Simulation summary

| compound | space group | case | functional | remark | result | experiment |
|---|---|---|---|---|---|---|
| copper rhodium fluoride (CuRhF₆) | P3̄1c | Rh_Cu[0], calculated in a cell of 48 atoms | HSE06 | - | theoretical widest gap near the Fermi level 1.065 eV; theoretical gap between filled and empty levels 1.065 eV; net spin moment of the cell 10 μB; largest spin moment on one atom 1.176 μB | - |
| cesium strontium manganese bromide (Cs₂SrMnBr₆) | P3̄m1 | V_Br[0], 30 atoms per supercell, pure elements as reference | r²SCAN | doubtful: the run may have ended in a false, metastable or unconverged electronic or spin state | defect formation energy 4.30 eV | - |
| rubidium calcium tin selenide (Rb₂CaSn₂Se₄) | C2/m | (010) surface plane, 4.2 Å thin film | HSE06 | - | ionization energy 4.95 eV | - |
| rubidium palladium hydride (Rb₂PdH₄) | I4/mmm | - | HSE06 | - | bulk modulus 14 GPa | - |
| ordered SrAuP₀.₅As₀.₅(112̄0) slab | P6̄m2 | 4.4 Å thin film | optB88-vdW | - | ionization energy 3.85 eV | - |
| ScOBr | Pmmn | two-dimensional structure, 1-layer | LDA | - | ionization energy 7.42 eV | - |
| V-Cr-Mn compound V₃Cr₃Mn₂ | Pmmm | v_V[0] (site 2 of 3), calculated in a cell of 32 atoms | PBEsol | - | density of states within about 0.4 eV of the Fermi level 0.800 states/eV per atom | - |
| o-SiP₂ | Pnma | two-dimensional structure, 3-layer slab | r2SCAN+D3(BJ) | - | ionization energy 5.78 eV | - |
| Sc-Co-In compound Sc₂Co₃In | P6₃/mmc | - | r²SCAN | doubtful | shear modulus (Hill average) 32.48 GPa; Young's modulus (Hill average) 88.88 GPa; elastic constant C11 206.3 GPa; elastic constant C12 71.81 GPa; elastic constant C13 77.64 GPa; elastic constant C33 153.6 GPa | - |
| WSSe | Pm | V_W[0] (next to 2 S and 4 Se), calculated in a cell of 24 atoms | r2SCAN+D3(BJ) | - | mean outward shift of the defect site's first shell of neighbours -0.007 Å; largest shift of a host atom 0.505 Å | - |
| tantalum tungsten titanium carbide (Ta₂W₃TiC₆) | P4mm | vanadium substitutional on tantalum (site 2 of 2), site fraction 1/8 | PBEsol | - | substitution energy 0.13 eV | - |
| Ta2WCo9 | - | (0001) film, about 12 Å thick ({111} on the underlying cubic axes), with Rh for the outermost Co | r²SCAN | - | theoretical band gap 0.00 eV | - |
| Rh2O3(II)-type Ga₂O₃(100) slab | - | 3.7 Å thin film | GW (G0W0 from r2SCAN) | - | theoretical smallest direct gap 4.737 eV | bulk Ga2O3 (β, C2/m): smallest direct gap 4.9 eV (ARPES) |
| Cr-Rh compound CrRh₂ | P6₃/mmc | (0001) surface plane, 12.7 Å thin film | HSE06 | - | theoretical band gap 0.00 eV | - |
| L12 TiCo₃ | Pm3̄m | Sb_Co, site fraction 1/24 | r²SCAN | doubtful: the cells may differ in a second way, such as a distortion that only some of them made, so their differences needn't come from the stated change | substitution energy 0.41 eV | - |
| ScHf3Te8 | C2/m | - | rVV10 | - | lattice constant a 13.93 Å; lattice constant b 8.044 Å; lattice constant c 8.319 Å; density 6.887 g/cm³; mean distance to the nearest neighbour 2.915 Å; β of the conventional cell 124.1 ° | - |
| calcium palladium phosphide (CaPd₄P₂) | P4₂/mnm | - | PBEsol | - | density of states within about 0.4 eV of the Fermi level 0.499 states/eV per atom | - |
| Ca2Pt2Cd | Immm | (010) surface, 11.6 Å film | HSE06 | doubtful: it includes the strain energy of another functional's geometry | surface energy 1.00 J/m2 | - |
| AlAsSe3 | C2/m | neutral Se vacancy (next to 2 As), 30-atom cell, from the pure elements | LDA | doubtful: it includes the strain energy of another functional's geometry | defect formation energy 1.37 eV | - |
| copper manganese selenide (Cu₄MnSe₄) | I4̄2m | - | r²SCAN | - | lattice constant a 5.570 Å; lattice constant c 11.25 Å; density 5.946 g/cm³; mean distance to the nearest neighbour 2.416 Å; shortest distance between two atoms 2.403 Å | - |
| ordered MgBr₀.₅I₁.₅ | Pm | two-dimensional structure, 3-layer slab | r2SCAN+rVV10 | - | electron affinity 2.45 eV | - |
| Ca-La-Y compound Ca₂LaY | P4mm | (110) surface plane, 10.5 Å thin film | vdW-DF-cx | - | density of states within about 0.2 eV of the Fermi level 1.448 states/eV per atom | - |
| zinc tantalum oxide (ZnTa₂O₆) | P4₂/mnm | - | AM05 | - | theoretical band gap 2.75 eV | ZnTa2O6 (Pbcn): band gap 4.36 eV |
| orthorhombic CuGeO₃ | Pmma | two-dimensional structure, 2-layer slab | rVV10 | not the ground state | mean distance to the nearest neighbour 1.824 Å; height between the outermost atoms 11.23 Å; mean spacing of the layers 4.974 Å | - |